First-principles data

With r2SCAN-L, we obtain for C8H6N2O2S4 in P-1 (at 1.5 GPa) a conduction-band effective mass of 0.92 m₀.

Calculations on SrPdNi4 in P-6m2 with PET-OMat-S (machine-learned potential) yield a single-crystal elastic constant C44 of 57.86 GPa, a Poisson's ratio (Voigt–Reuss–Hill average) of 0.295, a polycrystalline longitudinal sound velocity of 4.801 km/s, a S-wave velocity of the polycrystalline material of 2.587 km/s and a Debye temperature Θ_D from the average sound velocity of 345.4 K.

Calculations on SNAS (Sr₃Al₃Si₂NbO₁₄) with CHGNet 0.3.0+D3(BJ) (machine-learned potential) yield a lowest optical-branch frequency at the BZ center (negative for an imaginary mode) of 73.70 1/cm.

With PET-MAD-S 1.6 (machine-learned potential), we obtain for Rh₇Ag in Fm3̄m a mean atomic volume of 14.1 Å³ per atom.

With PET-OMat-S (machine-learned potential), we obtain for KMg3CdP3 in Pmm2 a lowest optical-branch frequency at the BZ center (negative for an imaginary mode) of 33.65 1/cm.

With GGA-PBEsol, we obtain for CaMn₂Bi₂ in P3̄m1 (remark: not the ground state; doubtful) a magnetic moment per atom of 1.68 Bohr magnetons per atom.

Calculations on RbKAgSb in P-6m2 with revTPSS (remark: doubtful: it includes the strain energy of another functional's geometry) yield a formation energy per atom of -0.23 eV/atom.

With GGA-PBEsol, we obtain for CaTiO₃ (calcium titanate) in Amm2 a theoretical density of 3.917 g/cm^3, a mean nearest-neighbour (NN) spacing of 1.962 Å, an a-axis length of 3.824 Å, a unit-cell edge length b of 5.429 Å, a length of lattice vector c of 5.552 Å and an average of the 12 shortest interatomic distances from the Ca site of 2.750 Å. Experimentally, CaTiO3 (perovskite, Pnma) has a density of 4 g/cm³ (specific gravity).

With HSE06, we obtain for SrLi₂Y₃S₆ in C2/m a formation energy per atom of -2.11 eV/atom.

Calculations on ZrRuMnAl in F4̄3m with TM yield a formation energy per atom of -0.42 eV/atom.

Calculations on WNiP in P6̄2m with PBEsol+DMFT yield a calculated VBM–CBM gap of 0.00 eV.

With vdW-DF2, we obtain for SrWF₆ in R3̄m a mean atomic volume of 14.5 Å³ per atom.